gas-phase DEA channel GaH2(OH) + e⁻ → GaH2 + OH⁻ by r2SCAN-D4//ωB97X-D3(BJ) (remark: not checked against measurements) => thermochemical threshold E_th(0 K) 2.86 eV
gas-phase dissociative electron attachment e⁻ + InMe(iBu) → In(iBu)⁻ + CH3 by ωB97M-V//ωB97X-D3(BJ) (remark: not checked against measurements) => thermochemical threshold E_th(0 K) 0.99 eV
gas-phase dissociative electron attachment e⁻ + SnEtCl3 → SnCl3 + C2H5⁻ by r2SCAN-D4//ωB97X-D3(BJ) (remark: not checked against measurements) => thermochemical threshold E_th(0 K) 2.89 eV
formation of the NH3⁺ fragment ion via e⁻ + Ni(NH3) → Ni + NH3⁺ + 2e⁻ in the gas phase by r2SCAN-D4//ωB97X-D3(BJ) (remark: not checked against measurements; a ground state's spin is unsure; an electronic state is unsure) => thermochemical threshold E_th(0 K) 10.62 eV
the gas-phase dissociative ionization e⁻ + Zr(OMe)3(SMe) → Zr(OMe)2(SMe)⁺ + OCH3 + 2 e⁻ by ωB97M-V//ωB97X-D3(BJ) (remark: not checked against measurements) => thermochemical threshold E_th(0 K) 10.91 eV
the gas-phase dissociative ionization e⁻ + InMe3(NH3) → InMe3⁺ + NH3 + 2 e⁻ by CCSD(T)//ωB97X-D3(BJ) (remark: not checked against measurements) => thermochemical threshold E_th(0 K) 8.73 eV
the gas-phase dissociative ionization e⁻ + SnMe2Br → SnMe2 + Br⁺ + 2 e⁻ by B2GP-PLYP-D3(BJ)//ωB97X-D3(BJ) (remark: not checked against measurements) => thermochemical threshold E_th(0 K) 14.11 eV
gas-phase ion-pair formation e⁻ + Mo(CO)(PMe3) → Mo(CO)⁻ + PMe3⁺ + e⁻ by B2GP-PLYP-D3(BJ)//ωB97X-D3(BJ) (remark: not checked against measurements; spin-contaminated; a ground state's spin is unsure) => thermochemical threshold E_th(0 K) 8.95 eV
gas-phase electron-impact dissociative ionization BH3(OH2) + e⁻ → H⁺ + BH2(OH2) + 2e⁻ by CCSD(T)//ωB97X-D3(BJ) (remark: not checked against measurements) => thermochemical threshold E_th(0 K) 17.98 eV
gas-phase dissociative ionization e⁻ + GeMe3(NH2) → GeMe3 + NH2⁺ + 2 e⁻ by CCSD(T)//ωB97X-D3(BJ) (remark: not checked against measurements) => thermochemical threshold E_th(0 K) 14.98 eV
gas-phase electron-impact dissociative ionization ReO2F2 + e⁻ → O⁺ + ReOF2 + 2e⁻ by PBE0-D3(BJ)//ωB97X-D3(BJ) (remark: not checked against measurements) => thermochemical threshold E_th(0 K) 19.47 eV
electron-impact ion-pair formation from gas-phase SnF4(NH3) giving SnF3(NH3)⁺ and F⁻ by r2SCAN-D4//ωB97X-D3(BJ) (remark: not checked against measurements) => thermochemical threshold E_th(0 K) 9.30 eV